Crystal  System  Method  Remark  Result
Si–H bond cleavage in Si(SiH3)2(OH)-H (Si cluster model) by H2O in aqueous solution  extra explicit H2O: 3, medium: pure water, mechanism: associative  DLPNO-CCSD(T)/CBS//B3LYP-D4 plus ωB97M-V/SMD solvation  this method missed its lab check; in ωB97M-V/SMD it lies below a neighboring minimum, so is no barrier from that side  Gibbs energy of the first transition state relative to the separated reactants (Si-O forms and 2 H transfers, 25 °C) 103.7 kJ/mol
the aqueous cleavage of the Si-O bond of Si(OSi(OH)3)2F-OSi(OH)3 (a cluster model of SiO2) by water  3 further explicit waters, in pure water, associative path  ωB97M-V/C-PCM//B3LYP-D4  this method missed its lab check; in ωB97M-V/SMD it lies below a neighboring minimum, so is no barrier from that side  Gibbs energy of the first transition state relative to the separated reactants (Si-O forms, 25 °C) 42.9 kJ/mol
neutral Si–N bond hydrolysis in Si(CH3)(OH)2–NHSiH3 (SiCN cluster model) in water  extra explicit H2O: 3, medium: pure water, mechanism: associative  DLPNO-CCSD(T)/CBS//B3LYP-D4 plus ωB97M-V/SMD solvation  this method missed its lab check; in ωB97M-V/SMD it lies below a neighboring minimum, so is no barrier from that side  Gibbs energy of the first transition state relative to the separated reactants (Si-O forms and H transfer, 25 °C) 107.4 kJ/mol; Gibbs energy of the second transition state relative to the separated reactants (Si-N breaks and 2 H transfers, 25 °C) 108.0 kJ/mol
aqueous oxidation of the Si-Si bond of Si(OH)-Si at a corner of a ten-atom cage cut from silicon and capped with H, as on a (111) face (a cluster model of silicon) by H2O2  3 more waters included explicitly, 1 mol dm⁻³ etchant, oxidation proceeds stepwise  ωB97M-V/C-PCM//B3LYP-D4  this method missed its lab check; in ωB97M-V/SMD it lies below a neighboring minimum, so is no barrier from that side  Gibbs energy of the first transition state relative to the separated reactants (Si-O forms and H transfer, 25 °C) 83.8 kJ/mol
aqueous oxidation of the Si-Si bond of SiH(OSiH3)2-SiH3 (a cluster model of silicon's native oxide) by H2O2  3 more waters included explicitly, 1 mol dm⁻³ etchant, oxidation proceeds stepwise  ωB97M-V/SMD//B3LYP-D4  this method missed its lab check; in ωB97M-V/SMD it lies below a neighboring minimum, so is no barrier from that side  Gibbs energy of the first transition state relative to the separated reactants (Si-O forms and H transfer, 25 °C) 64.9 kJ/mol
H2SO4-mediated Si–O bond scission in the SiO2 model cluster SiF3-OSiH3 in water  with 3 extra water molecules treated explicitly, 1 mol L⁻¹ preassembled etchant, via an associative pathway  LC-ωPBE-D3(BJ)/SMD//B3LYP-D4  this method missed its lab check; in ωB97M-V/SMD it lies below a neighboring minimum, so is no barrier from that side  Gibbs energy of the first transition state relative to the separated reactants (Si-O forms, 25 °C) 41.6 kJ/mol; Gibbs energy of the second transition state relative to the separated reactants (H transfer, 25 °C) 58.4 kJ/mol
SiF3–CH3 + HF (aqueous Si–C cleavage, low-k organosilicate cluster model)  1 further explicit water, etchant at 1 mol/L, associative path  ωB97M-V/SMD//B3LYP-D4  this method missed its lab check; in ωB97M-V/SMD it lies below a neighboring minimum, so is no barrier from that side  Gibbs energy of the first transition state relative to the separated reactants (Si-F forms and H transfer, 25 °C) 47.5 kJ/mol
ring opening of SiF2O(SiH2O)2 (a cluster model for strained SiO2) by H3PO4 in water at the Si–O bond of SiF2-O  associative attack at 1 molar etchant, with 3 more water molecules included explicitly  ωB97M-V/SMD//B3LYP-D4  this method missed its lab check; in ωB97M-V/SMD it lies below a neighboring minimum, so is no barrier from that side  Gibbs energy of the first transition state relative to the separated reactants (Si-O forms, 25 °C) 31.2 kJ/mol
the aqueous cleavage of the Si-Ge bond of SiH2(OH)-GeH3 (a cluster model of SiGe) by F⁻  3 further explicit waters, etchant at 1 mol/L, associative path  DLPNO-CCSD(T)/CBS//B3LYP-D4 plus ωB97M-V/SMD solvation  this method missed its lab check; no saddle was found, so a constrained structure stands in for it  Gibbs energy of the first transition state relative to the separated reactants (Si-F forms, 25 °C) 51.4 kJ/mol
GeF3-OSiH3 + H2O (aqueous Ge–O cleavage, SiGe oxide cluster model)  extra explicit H2O: 3, medium: pure water, mechanism: associative  LC-ωPBE-D3(BJ)/SMD//B3LYP-D4  this method missed its lab check; no saddle was found, so a constrained structure stands in for it  Gibbs energy of the first transition state relative to the separated reactants (Ge-O forms, 25 °C) 26.6 kJ/mol
the aqueous cleavage of the Si-Si bond of SiH(OSiH3)2-SiH3 (a cluster model of silicon's native oxide) by HF2⁻  3 further explicit waters, etchant at 1 mol/L, associative path  r²SCAN-D4/SMD//B3LYP-D4  this method missed its lab check; no saddle was found, so a constrained structure stands in for it  Gibbs energy of the first transition state relative to the separated reactants (Si-F forms and H transfer, 25 °C) 46.7 kJ/mol; Gibbs energy of the second transition state relative to the separated reactants (Si-Si breaks, 25 °C) 59.5 kJ/mol
the aqueous cleavage of the Ga-O bond of Ga(OH)2(H2O)-OIn(OH)2(H2O) (a cluster model of an oxide of In, Ga, Zn or Sn, such as IGZO or ITO) by HCl  3 further explicit waters, etchant at 1 mol/L, its parts already together, a path on which the metal first binds the new group  ωB97M-V/SMD//B3LYP-D4  this method missed its lab check; the vibrations don't confirm a saddle; includes the metal's uptake of water; the metal may hold too few waters; forms with a further bridge, which can be much lower, were left out  Gibbs energy of the first transition state relative to the separated reactants (Ga-Cl forms, 25 °C) -72.6 kJ/mol
aqueous-phase scission of the silicon–oxygen bond in Si(OSiH3)F2-OSiH3 (a molecular model for SiO2) by the HF2⁻ ion  associative attack at 1 molar etchant, with 3 more water molecules included explicitly  ωB97M-V/SMD//B3LYP-D4  this method missed its lab check; in ωB97M-V/SMD it lies below a neighboring minimum, so is no barrier from that side  Gibbs energy of the first transition state relative to the separated reactants (Si-F forms, 25 °C) 22.0 kJ/mol
wet-chemical scission of the titanium silicate model compound Ti(OH)3–OSi(OH)3 at its Ti–O linkage by HF combined with H3O⁺ in aqueous medium  route starting with metal binding of the new group, in 1 M pre-associated etchant with 3 extra explicit solvent waters  ωB97M-V/SMD//B3LYP-D4  this method missed its lab check; in ωB97M-V/SMD it lies below a neighboring minimum, so is no barrier from that side; includes the metal's uptake of water; the metal may hold too few waters; forms with a further bridge, which can be much lower, were left out  Gibbs energy of the first transition state relative to the separated reactants (Ti-F forms and H transfer, 25 °C) -14.8 kJ/mol
Ge(SiH3)2F-H + HO2⁻ reaction (Ge-H oxidation in water, cluster model of SiGe)  3 more waters included explicitly, 1 mol dm⁻³ etchant, oxidation proceeds stepwise  ωB97M-V/C-PCM//B3LYP-D4  this method missed its lab check; no saddle was found, so a constrained structure stands in for it  Gibbs energy of the first transition state relative to the separated reactants (Ge-O forms, 25 °C) 17.1 kJ/mol
acid hydrolysis of the P–O bond in PO(OH)2-OPO(OH)2 (a cluster model of phosphosilicate glass) by H3O⁺ in aqueous solution  associative attack at 1 molar etchant, with 3 more water molecules included explicitly  DLPNO-CCSD(T)/CBS//B3LYP-D4 plus ωB97M-V/SMD solvation  this method missed its lab check; in ωB97M-V/SMD it lies below a neighboring minimum, so is no barrier from that side; probably too high, as the hydronium must stay beside the bond  Gibbs energy of the first transition state relative to the separated reactants (P-O forms and H transfer, 25 °C) 78.9 kJ/mol
HF-mediated Ge–O bond scission in the GeO2 model cluster Ge(OH)F2-OGe(OH)3 in water  associative attack at 1 molar etchant, with 3 more water molecules included explicitly  ωB97M-V/SMD//B3LYP-D4  this method missed its lab check; in ωB97M-V/SMD it lies below a neighboring minimum, so is no barrier from that side  Gibbs energy of the first transition state relative to the separated reactants (Ge-F forms and H transfer, 25 °C) 16.8 kJ/mol; Gibbs energy of the third transition state relative to the separated reactants (H transfer, 25 °C) -15.0 kJ/mol; Gibbs energy of the fourth transition state relative to the separated reactants (H transfer, 25 °C) -7.7 kJ/mol
H2O2-mediated oxidation of the Si–Si bond of SiH2(OH)-Si(SiH3)2GeH3 (a molecular model of SiGe) in water  3 more waters included explicitly, 1 mol dm⁻³ etchant, oxidation proceeds stepwise  ωB97M-V/SMD//B3LYP-D4  this method missed its lab check; in ωB97M-V/SMD it lies below a neighboring minimum, so is no barrier from that side  Gibbs energy of the first transition state relative to the separated reactants (Si-O forms and H transfer, 25 °C) 68.1 kJ/mol; Gibbs energy of the second transition state relative to the separated reactants (H transfer, 25 °C) 76.6 kJ/mol
the aqueous cleavage of the Si-Si bond of Si(OH)3-SiH3 (a cluster model of silicon) by water  2 further explicit waters, in pure water, associative path  PBE0-D3(BJ)/SMD//B3LYP-D4  this method missed its lab check; in ωB97M-V/SMD it lies below a neighboring minimum, so is no barrier from that side  Gibbs energy of the first transition state relative to the separated reactants (Si-O forms and 2 H transfers, 25 °C) 87.3 kJ/mol; Gibbs energy of the second transition state relative to the separated reactants (H transfer, 25 °C) 85.0 kJ/mol; Gibbs energy of the fourth transition state relative to the separated reactants (H transfer, 25 °C) 78.6 kJ/mol
Si-H bond oxidation by HO2⁻ in water (Si cluster model Si(SiH3)2F-H)  3 more waters included explicitly, 1 mol dm⁻³ etchant, oxidation proceeds stepwise  PBE0-D3(BJ)/SMD//B3LYP-D4  this method missed its lab check; no saddle was found, so a constrained structure stands in for it  Gibbs energy of the first transition state relative to the separated reactants (Si-O forms, 25 °C) 21.4 kJ/mol
Si(OH)F2-H + H2O2 reaction (Si–H oxidation, aqueous)  3 more waters included explicitly, 1 mol dm⁻³ etchant, oxidation proceeds stepwise  ωB97M-V/C-PCM//B3LYP-D4  this method missed its lab check; in ωB97M-V/SMD it lies below a neighboring minimum, so is no barrier from that side  Gibbs energy of the first transition state relative to the separated reactants (Si-O forms and H transfer, 25 °C) 34.1 kJ/mol
aqueous cleavage of the Si-F bond of SiF3-F by HO2⁻ (keeping its O-O bond)  associative attack at 1 molar etchant, with 3 more water molecules included explicitly  ωB97M-V/SMD//B3LYP-D4  this method missed its lab check; no saddle was found, so a constrained structure stands in for it  Gibbs energy of the first transition state relative to the separated reactants (Si-O forms, 25 °C) 19.2 kJ/mol
the aqueous cleavage of the Si-O bond of SiH3-OSiH3 (a cluster model of hydrogen silsesquioxane) by OH⁻  3 further explicit waters, etchant at 1 mol/L, associative path  DLPNO-CCSD(T)/CBS//B3LYP-D4 plus ωB97M-V/SMD solvation  this method missed its lab check; in ωB97M-V/SMD it lies below a neighboring minimum, so is no barrier from that side  Gibbs energy of the first transition state relative to the separated reactants (Si-O forms and H transfer, 25 °C) 38.3 kJ/mol
aqueous oxidation of the Si-C bond of Si(OSiH3)3-CH3 (a cluster model of a low-k organosilicate) by peracetic acid  3 more waters included explicitly, 1 mol dm⁻³ etchant, oxidation proceeds stepwise  LC-ωPBE-D3(BJ)/SMD//B3LYP-D4  this method missed its lab check; in ωB97M-V/SMD it lies below a neighboring minimum, so is no barrier from that side  Gibbs energy of the first transition state relative to the separated reactants (Si-O forms and 3 H transfers, 25 °C) 93.1 kJ/mol